Calculated properties

[HSE06//r²SCAN+rVV10] initially clean GaAs(110) with 0.7 adsorbed HBr molecules per nm², removal of one surface atom as GaBr(g), surface unit cell of 1.35 nm² (remark: not checked against measurements; an upper bound): removal energy (at the easiest site found, with any ligands taken from the surface) = 2.41 eV
[RPBE//r²SCAN+rVV10] initially clean, unterminated 4H-SiC(11-20) after adsorbing 7.5 nm⁻² of Cl, removal of one surface atom as SiCl(g), surface unit cell of 1.07 nm² (remark: not checked against measurements; an upper bound): removal energy (at the easiest site found, with any ligands taken from the surface) = 2.47 eV
[RPBE//r²SCAN+rVV10] F-covered Au(100) at a coverage of 11.9 F atoms/nm², starting from the clean surface, removal of one surface atom as AuF3(g), surface unit cell of 1.34 nm² (remark: not checked against measurements; a rebuilt layer, which a real surface needn't reach; an upper bound): removal energy (at the easiest site found, with any ligands taken from the surface) = 1.20 eV
[rev-vdW-DF2//r²SCAN+rVV10] Cl-covered Pd(111) at a coverage of 3.8 Cl atoms/nm², starting from the clean surface, removal of one surface atom as Pd(g), surface unit cell of 0.79 nm² (remark: not checked against measurements; an upper bound; its electronic state is in doubt; r2SCAN+rVV10's magnetism here may be an artefact): removal energy (at the easiest site found, with any ligands taken from the surface) = 4.70 eV
[r²SCAN+rVV10] H-covered Co(0001) at a coverage of 14.3 H atoms/nm², starting from the clean surface, removal of one surface atom as Co(g), surface unit cell of 0.63 nm² (remark: not checked against measurements; an upper bound): removal energy (at the easiest site found, with any ligands taken from the surface) = 6.23 eV
[RPBE//r²SCAN+rVV10] InP(110) surface carrying 8.2 adsorbed bromine atoms per nm², with no adsorbates beforehand, removal of one surface atom as InBr(g), surface unit cell of 1.47 nm² (remark: not checked against measurements; a rebuilt layer, which a real surface needn't reach; an upper bound): removal energy (at the easiest site found, with any ligands taken from the surface) = 1.51 eV
[rev-vdW-DF2//r²SCAN+rVV10] F-covered CoSi2(111), Si-Co-Si trilayer terminated (3.6 F per nm², starting from the bare surface), removal of one surface atom as SiF4(g), surface unit cell of 1.10 nm² (remark: not checked against measurements; an upper bound): removal energy (at the easiest site found, with any ligands taken from the surface) = 1.43 eV
[RPBE//r²SCAN+rVV10] AlN(10-10), with one OH on each top Al and one H on each top N, after replacing 4.3 OH per nm² by Br, removal of one surface atom as AlBr3(g), 0.93 nm² cell (remark: not checked against measurements; an upper bound; the starting surface has a lower form): removal energy (at the easiest site found, with any ligands taken from the surface) = 4.47 eV